Calculated properties

trigonal LaY₂LuO₆ (#156) ((0001) plane strained biaxially by -1.5%, remaining dimensions unchanged) was studied in DFT (r2SCAN) (remark: without LO-TO splitting), where its highest phonon wavenumber at q = 0 (without LO–TO splitting) equals 563 cm-1.
rhombohedral K₃Cu₃P₂ (#166) (under an applied pressure of 4 GPa) was studied in DFT (PBEsol) (remark: without LO-TO splitting), where its highest phonon wavenumber at q = 0 (without LO–TO splitting) equals 404 cm-1.